When AgSbS (Pnma) is calculated with HSEsol, the calculated band gap is 0.69 eV.

When Mg2CdZn2Se5 (Imm2) is calculated with r2SCAN's bands fitted to HSE06's (with spin-orbit coupling), the band gap of the bands used, in HSE06 with spin-orbit coupling is 2.40 eV.

When the Rb3Se2S(10-11) surface (P-62m) is calculated with r²SCAN, the surface energy is 0.24 J/m².

When Sr2Ga2S5 (Pbca) (wavelength: 213, thickness: 2000, diameter: 80, bias: 5, gap: HSE06, bands: semilocal) is calculated with AMSET (on r2SCAN's bands), the mobility of electrons in the photodiode is 7.6 cm²/(V s) and the mobility of holes in the photodiode is 7.5 cm²/(V s).

When LiZn2AlSe4 (I-42m) (temperature: 300) is calculated with GGA-PBEsol, the lattice thermal conductivity in its best direction at 300 K by the Boltzmann equation in PBEsol is 9.74 W/(m K), the mean lattice thermal conductivity with one isotope of each element at 300 K by the Boltzmann equation in PBEsol is 9.48 W/(m K), the share of the heat-carrying phonons' scattering that is by four-phonon collisions at 300 K by the Boltzmann equation in PBEsol is 17.1 %, the free path beyond which half of the heat is carried at 300 K by the Boltzmann equation in PBEsol is 131.6 nm, the lattice thermal conductivity along a at 300 K by the Boltzmann equation in PBEsol is 8.79 W/(m K) and the lattice thermal conductivity along b at 300 K by the Boltzmann equation in PBEsol is 8.79 W/(m K).

We ran r2SCAN, from the optical spectrum on 1T-TiTe2 and found that its plasma energy of the free electrons is 3.00 eV.

We ran r2SCAN, for the best-conducting or the mean polarisation on Tb3Ni2Ga9 (Immm) (remark: above a zero of ε1 at 1.10 eV that is too damped to count) and found that its energy of the lowest plasmon for the best-conducting or the mean polarisation is 14.51 eV.

When ScMoO4 (P-1) is calculated with r²SCAN, the formation energy is -2.82 eV per atom.

When Sc5Se8 (C2/m) is calculated with r²SCAN, the volume is 24.9 Å³ per atom.

We ran r²SCAN on ε-FeSi-type NiSi and found that its phonon-limited resistivity at 300 K along the best direction in r2SCAN, with any correction for spin-orbit coupling is 35.52 μΩ cm.

We ran r²SCAN on the Ti3Zn2Al2(061) surface (Cmmm) and found that its surface energy is 1.68 J/m².

When Ba2Ti5O9 (P4/mmm) is calculated with r2SCAN+rVV10, the volume is 12.2 Å³ per atom.